rhombohedral Rh-Co-Pt compound RhCoPt2 [R-3m], (10-10) facet, slab thickness = 7.8 Å; r2SCAN (remark: doubtful); work function 5.07 eV
Cd2Al7GeAs8S2 [Pm], close pair; HSE06 (remark: doubtful: a label or description may not fit the structure that was computed); calculated widest gap near the Fermi level 0.978 eV